DFT results

InGaZnO4 in the amorphous state, O atom (bonded to 2 Ga and 1 Zn; to 1 In, 2 Ga and 1 Zn without the defect; 2.67 Å from the defect) at an O vacancy (charge +2; the missing O was bonded to 2 Ga and 1 Zn; nearest metals Ga at 2.3 Å, Zn at 2.6 Å, Ga at 3.0 Å, Ga at 3.4 Å and Zn at 3.4 Å) / r²SCAN (remark: not checked against measurements; a learned potential made the glass; without the cell's charged background, about 0.2 eV higher per unit of positive charge; with the core hole its sign may differ) / initial-state O 1s core-level shift (CLS) from the mean O binding energy in the defect-free film -0.10 eV / initial-state O 1s core-level binding energy shift relative to the same atom in the defect-free structure -0.03 eV